| Crystal | Case | Theory | Remark | Result |
|---|---|---|---|---|
| Ga on As's site near the interface of HfO2 on GaAs(110) | 3.1 Å into the GaAs from interface 1, the upper (110) face of GaAs against HfO2, at a site bonded to 4 Ga | HISS | one site in one model; includes a wider rearrangement of the stack; not converged with the cell's size; the same calculation in HSE06 missed its lab check | +2/0 CTL relative to the GaAs VBM 0.31 eV |
| As vacancy near the Al2O3/GaAs(001) interface with As termination | 3.6 Å into the GaAs from interface 1, the upper As-terminated (001) face of GaAs against Al2O3, at a site bonded to 4 Ga | TASK | one site in one model; a metastable level in HSE06; includes a wider rearrangement of the stack; the defect moves or rebonds away from this site; the same calculation in HSE06 missed its lab check | +1/0 CTL relative to the GaAs VBM 0.40 eV |